Computed values

Crystal  Symmetry  Functional  Result
monoclinic Rb2CeUN4  P2/m  r2SCAN meta-GGA  formation energy -1.12 eV/atom
monoclinic Y3Ag2Si4  C2/m  r2SCAN meta-GGA  plasma frequency 3.29 eV; rms Fermi velocity 4.91 ×10⁵ m/s; resistivity times mean free path 24.6 ×10⁻¹⁶ Ω m²; lowest plasma frequency 2.66 eV; highest plasma frequency 3.60 eV; resistivity times mean free path along best axis 21.3 ×10⁻¹⁶ Ω m²
rhombohedral NiBr3  R-3  r2SCAN+U+rVV10  electrons per atom (filled shells, Ni 3d) 8.4; band centre from the Fermi level (filled shells, Ni 3d) -3.51 eV; electrons per atom (filled shells, Br 4p) 5.3; band centre from the Fermi level (filled shells, Br 4p) -2.04 eV
orthorhombic TiNb3Ga4  Pmn2_1  r2SCAN meta-GGA  interband ε2 (0.5 eV) 84; interband ε2 (0.75 eV) 61; interband ε2 (1 eV) 43; interband ε2 (1.25 eV) 29; interband ε2 (1.5 eV) 26; interband ε2 (2 eV) 24
K3NpV2S6  C2/m  r2SCAN meta-GGA  net magnetic moment 0.67 μB/atom
tetragonal Pt5GaSi  P4/mmm  r2SCAN meta-GGA  interband ε2 (3 eV) 16; interband ε2 (5 eV) 7.4
La4AgGaO  Cmcm  r2SCAN meta-GGA  mean Bader basin volume (La) 26.2 Å³; mean Bader basin volume (Ag) 37.5 Å³; mean Bader basin volume (Ga) 37.6 Å³; mean Bader basin volume (O) 13.4 Å³
monoclinic Rb2C6O4Br2·2H2O  P2_1/c  r2SCAN+rVV10  quadrupole coupling size (Br) 550 MHz; highest NQR line (Br) 275 MHz
trigonal Nb10Ge6P  P-31m  r2SCAN meta-GGA  field gradient Vzz (Ge) 8.02 ×10²¹ V/m²; field gradient's asymmetry (Ge) 0.66; quadrupole coupling size (Ge) 38.0 MHz; highest NQR line (Ge) 6.11 MHz; field gradient Vzz (P) -1.06 ×10²¹ V/m²; field gradient's asymmetry (P) 0.00
rhombohedral Mg4RhPd3  R-3m  r2SCAN meta-GGA  volume 15.3 Å³/atom
orthorhombic SrZn2AlGe  Imm2  r2SCAN meta-GGA  electrons per atom (filled shells, Ge 4p) 3.8; band centre from the Fermi level (filled shells, Ge 4p) -2.97 eV
2H-LaBr2  -  HSE06 hybrid DFT  calculated least direct gap 1.66 eV
monoclinic CsMn4O8  C2/m  r2SCAN+U  formation energy -1.94 eV/atom
Rb3Ce2PaTe6  C2/m  r2SCAN+rVV10  electrons per atom (filled shells, Rb 4p) 6.0; band centre from the Fermi level (filled shells, Rb 4p) -12.70 eV; electrons per atom (filled shells, Ce 5d) 1.7; electrons per atom (filled shells, Ce 4f) 1.3; band centre from the Fermi level (filled shells, Ce 4f) -0.90 eV; electrons per atom (filled shells, Pa 6d) 2.3
Ce2AgBr8  C2/m  r2SCAN+rVV10  volume 29.7 Å³/atom
Au4SnSb  P1  r2SCAN meta-GGA  reflectance (450 nm) 69 %; reflectance (550 nm) 68 %; reflectance (633 nm) 68 %; reflectance (650 nm) 68 %